First-principles data

At the transition-state theory on RPBE with r2SCAN+rVV10's prefactor level, a single Mn adatom on Cu(111) (remark: the same calculation in r2SCAN+rVV10 missed its lab check on barriers; only a scale, as the barrier is under 3 kT) shows a Γ_hop per path in the easiest direction at 25 °C of 5.6e+11 s⁻¹, a Γ_hop per path in the easiest direction at 100 °C of 6.9e+11 s⁻¹, a Γ_hop per path in the easiest direction at 250 °C of 8.8e+11 s⁻¹ and a Γ_hop per path in the easiest direction at 400 °C of 1e+12 s⁻¹. According to LC-ωPBE-D3(BJ)/SMD//B3LYP-D4 with no outer waters, the aqueous conversion of [Mn(NH3)4(H2O)2]²⁺ (octahedral, sextet) to [Mn(NH3)4]²⁺ (tetrahedral, sextet) (balanced by liquid water) (remark: not checked against measurements) has a standard Gibbs energy difference (products − reactants) at 25 °C of 2.3 kJ/mol. At the PBEsol ΔSCF on r2SCAN+rVV10 geometries level, an N atom (in C6H6N; bonded to H and C, and to In of the surface) of the adsorbed product of the step OH* + aniline → NHPh* + H2O on surface-hydroxylated bixbyite-structured In₂O₃(111) bearing 3.4 bridge-bonded OH per nm² (surface coverage 0.56 nm⁻²) (remark: the product may have lower forms) shows an EB(N 1s) (adsorbate-free surface E_vac = 0, calibrated to one experimental line) of 401.95 eV. According to DD-PBE0, oxygen vacancy (V_O) in amorphous indium zinc oxide with In:Zn = 1:1 (N = 162 atoms, sample 4, EF − E_CBM = 0, with respect to ½O₂) (remark: a learned potential made the glass; not checked against measurements) has an E_form (q = +2, most stable site) of 1.94 eV and an E_form (q = 0, most stable site) of 1.97 eV. According to B2GP-PLYP-D3(BJ)//ωB97X-D3(BJ), the CuCl⁺ + Cl + 2e⁻ channel in electron ionization of gaseous CuCl₂ (remark: not checked against measurements; the double hybrid and the other functionals disagree) has a thermodynamic threshold energy at 0 K of 11.96 eV. At the r2SCAN-D4//PBE0-D3(BJ) level, the gas-phase reaction Te(SiMe3)2 + H2O → Te(SiMe3)(OH) + SiHMe3 (remark: not checked against measurements) shows a reaction enthalpy at 298 K of 136.5 kJ/mol. According to r2SCAN+rVV10, anatase TiO₂ co-doped with 1 Ga substituting for Ti and 1 interstitial Li per 16 formula units (minimum-energy configuration among those examined, symmetry C2, at zero applied stress) (remark: not checked against measurements) has a proportion of the valence band edge derived from oxygen states of 0.97 and a fractional contribution of titanium to the conduction band edge of 0.98. According to PBEsol + Landauer transport, the hcp Ru(0001) / 11 atomic planes of Ta-terminated WC-type TaN(0001) / hcp Ru(0001) junction (bottom layer first, near-coincidence cell with 16, 13 and 16 surface unit cells, strain no more than 1.4%, twist angles between neighbouring crystals' close-packed directions θ1 = 14°, θ2 = 14°) (remark: the same calculation in r2SCAN missed its lab check on sharp joins of pure metals; an idealized interface; tunneling, so only an order of magnitude) has a resistance-area product of 76.3 fΩ m², a 1 − T̄ (T̄ = mean electron transmission probability) of 99.2 % and a Landauer conductance per unit area of 0.01301 ×10¹⁵ S/m².